Within WC, trigonal calcium manganese phosphide (CaMn2P2) (space group P-3m1, trigonal) is found to have a net magnetic moment μ of 0.67 μB/atom.
Within PBEsol, pyrochlore Cd2Sb2O7 (+3% uniaxial deformation along [001]) is found to have a strain energy per atom of 7.037 meV per atom and a uniaxial stress (+ tensile, − compressive) of 6.223 GPa.
Within LDA, Mo2S3Se (space group P21/m) (+2.4% biaxial strain in the (001) plane, other dimensions held) is found to have a strain energy per atom of 17.66 meV per atom and an average of the two in-plane principal stresses (tension taken as positive) of 6.372 GPa.
Within r2SCAN+D3(BJ), trigonal NbMoS3Se (space group P3m1, trigonal) is found to have an a-axis length of 3.280 angstrom, a c of 12.43 angstrom, a mass per unit volume of 5.220 g/cc, a ⟨dNN⟩ of 2.457 angstrom, a distance from selenium to the closest atom in its first coordination shell of 2.576 angstrom and a maximum first-shell bond length around selenium of 2.576 angstrom.
tetragonal cesium gold indium bromide (Cs2AuInBr6) (space group I4/mmm, tetragonal) was studied in PBE, where its lowest Γ-point phonon frequency excluding acoustic modes (imaginary reported as negative) equals -30.14 cm^-1, its average ε∞ equals 4.522 and its isotropically averaged refractive index n(λ → ∞) equals 2.127.
SnGe3Te4 (space group C2/m) (-1.6% uniaxial strain along [001]) was studied in PBEsol, where its strain energy per atom equals 1.689 meV per atom and its uniaxial stress (+ tensile, − compressive) equals -1.159 GPa.
Within PBEsol, Mg5Sn2O7 (space group C2/m) (on the lattice of Mg5Zn2O7) is found to have a ⟨dNN⟩ of 1.944 angstrom and an average distance from the Sn site to its 6 nearest neighbors of 2.275 angstrom.
MnFe2Ni9 (space group P4/mmm) (+3% biaxial strain in the (110) plane, other dimensions held) was studied in PBEsol, where its ⟨dNN⟩ equals 2.472 angstrom, its distance from iron to the closest atom in its first coordination shell equals 2.472 angstrom and its maximum first-shell bond length around iron equals 2.546 angstrom.
Within MACE-MPA-0 (machine-learned potential), L12-ordered AuNi3 is found to have a longitudinal wave velocity of the polycrystalline aggregate of 4.738 km/s, a transverse sound velocity vt of the polycrystalline aggregate of 2.490 km/s and a Debye temperature ΘD from the average sound velocity of 355.6 K.
In2PSb (space group Cm) was studied in LDA, where its calculated bandgap energy equals 0.00 eV.
Within r²SCAN, Mn2ZrWO8 (space group Amm2) (remark: doubtful: it includes the strain energy of another functional's geometry) is found to have a heat of formation of -2.35 eV per atom.
InAl2AsSb2 (space group Cm) was studied in LDA, where its volume equals 27.7 Å^3/atom.
Within LDA, rhombohedral intermetallic Al3Pt2 (space group R-3m, rhombohedral) is found to have a D(E) averaged from about 0.2 eV below to about 0.2 eV above EF of 0.462 states/eV per atom.
Within PBEsol, Fe2IrNi (space group P2/m) (remark: not the ground state) is found to have a mass per unit volume of 12.76 g/cc, a ⟨dNN⟩ of 2.538 angstrom, an a-axis length of 4.362 angstrom, a b-axis lattice constant of 2.597 angstrom, a c of 4.396 angstrom and an angle β between the conventional lattice vectors a and c of 108.6 degrees.
Within PBE, rhombohedral intermetallic CoCu (space group R-3m, rhombohedral) is found to have a D(E) averaged from about 0.2 eV below to about 0.2 eV above EF of 0.920 states/eV per atom, an average vF of 3.579 10⁵ m/s, a DOS spin polarization near EF of -62.85 % and a max. atomic spin moment ms of 1.582 μB.
Within MACE-MPA-0 (machine-learned potential), Hf2ZrO6 (space group Immm) is found to have a volume of 11.1 Å^3/atom.
Within PBE, orthorhombic tungsten molybdenum oxide (W2MoO9) (space group Cmmm, orthorhombic) ((001) biaxial strain, ε = +2.4%) is found to have a maximum first-shell bond length around oxygen of 1.957 angstrom and a perpendicular strain ε⊥ along the (001) normal of -0.278 %.
tetragonal cadmium oxide (CdO) (space group P42/mnm, tetragonal) was studied in PET-OMAD-S (machine-learned potential), where its lowest Γ-point phonon frequency excluding acoustic modes (imaginary reported as negative) equals 29.63 cm^-1.
Within PBE, tetragonal LuNbN2F2 (space group P-4m2, tetragonal) is found to have a heat of formation of -2.22 eV per atom.
PbSi5 (space group C2/m) (+3% biaxial strain in the (010) plane) was studied in PBEsol, where its a-axis length equals 18.07 angstrom, its b-axis lattice constant equals 3.905 angstrom, its c equals 8.242 angstrom, its mass per unit volume equals 4.079 g/cc, its ⟨dNN⟩ equals 2.416 angstrom and its distance from lead to the closest atom in its first coordination shell equals 2.652 angstrom.
Na2CrGe3O9 (space group P1) was studied in PBE+U, where its a-axis length equals 6.428 angstrom, its b-axis lattice constant equals 6.629 angstrom and its c equals 10.32 angstrom.
Within PBE, tetragonal strontium aluminum hafnium oxide (SrAl2HfO6) (space group P4/mmm, tetragonal) (at p = 1.5 GPa) is found to have an effective mass of electrons of 0.59 m_0.
monoclinic calcium cadmium iodide (CaCdI4) (space group P2/m, monoclinic) was studied in PET-OMat-S+D3(BJ) (machine-learned potential), where its heat of formation equals -1.40 eV per atom.
tetragonal Sc2Al2As3N (space group I4/mmm, tetragonal) was studied in r²SCAN, where its D(E) averaged from about 0.2 eV below to about 0.2 eV above EF equals 0.112 states/eV per atom.